{"compound": "amorphous InGaZnO4 (cooled at 270 K/ps)", "system": "O atom (bonded to 2 In, 1 Ga and 1 Zn; to 1 In, 1 Ga and 1 Zn without the defect; 3.74 Å from the defect) at an O vacancy holding two H (charge +2; as one H on metal and a hydroxyl; the missing O was bonded to 3 Zn; nearest metals Zn at 1.8 Å, Zn at 2.2 Å, Zn at 2.5 Å, Zn at 3.2 Å and In at 3.7 Å)", "method": "HSE06 on r²SCAN geometries", "remark": "such values missed their lab check; a learned potential made the glass", "quadrupole coupling C_Q of ¹⁷O [MHz]": 1.94}